Computed values

Ir(CH2CHCH2)(CO)3 adsorbed on the Ir(211) surface precovered with 5.5 × 10^14 H atoms/cm², slab area 1.82 × 10⁻¹⁴ cm² per cell / RPBE//rev-vdW-DF2 (remark: the same calculation in rev-vdW-DF2 missed its lab check on clean surfaces; an adsorbed state may be short-lived; only a state on top of the layer, and a chemisorbed one may have been missed; it may split as it lands) / adsorption energy E_ads (negative = bound): 0.31 eV